Cr$_{2}$HgO$_{4}$ (Fd$\bar{3}$m)
functional: DFT-r2SCAN
E$_{form}$: -1.84 eV per atom

Pb$_{3}$NiSc$_{5}$ (P6$_{3}$/mcm)
functional: DFT-r2SCAN
E$_{form}$: -0.56 eV per atom

PbCl2-type SnCl$_{2}$
functional: optB86b-vdW
E$_{form}$: -1.22 eV per atom
experiment: formation enthalpy -325.1 kJ/mol, or -1.123 eV/atom (298 K)

SnNa$_{2}$B$_{3}$ (R$\bar{3}$m)
functional: DFT-r2SCAN
E$_{form}$: -0.07 eV per atom

double perovskite FeCoLa$_{2}$O$_{6}$ (P2$_{1}$/c)
functional: DFT-r2SCAN
E$_{form}$: -2.68 eV per atom

B2 GaCo (Pm$\bar{3}$m)
functional: DFT-PBE
E$_{form}$: -0.26 eV per atom
experiment: formation enthalpy -71 kJ/mol (B2)

KTaSe3 (P21/c)
functional: DFT-r2SCAN
E$_{form}$: -1.11 eV per atom

Bi$_{2}$Ba (Cmcm)
functional: r2SCAN+rVV10
E$_{form}$: -0.79 eV per atom

VNbOCl$_{5}$ (Cc)
functional: DFT-PBE
E$_{form}$: -1.52 eV per atom

Sc$_{4}$Lu$_{3}$TlO$_{12}$ (Pm)
functional: DFT-HSE06
E$_{form}$: -3.27 eV per atom

CuBa$_{2}$F$_{6}$ (Cmce)
functional: DFT-PBEsol
E$_{form}$: -3.12 eV per atom

CaAl$_{2}$O$_{7}$B$_{2}$ (R32)
functional: DFT-r2SCAN
E$_{form}$: -3.07 eV per atom

orthorhombic BFeMnO₄ (Pnma)
functional: DFT-HSE06
E$_{form}$: -2.08 eV per atom

Fe$_{2}$MnO$_{2}$F$_{4}$ (Pnnm)
functional: r2SCAN+U+rVV10
E$_{form}$: -2.39 eV per atom

TlLiF$_{2}$ (P4/nmm)
functional: DFT-r2SCAN
E$_{form}$: -2.47 eV per atom

SnRh$_{2}$Sc (Fm$\bar{3}$m)
functional: DFT-PBE
E$_{form}$: -0.85 eV per atom